Simulation summary

ordered Si0.5Ge0.5 [Cm] by PBEsol => formation energy 0.02 eV atom⁻¹
CaZn2P2 [P-3m1] by PBE => formation energy -0.76 eV atom⁻¹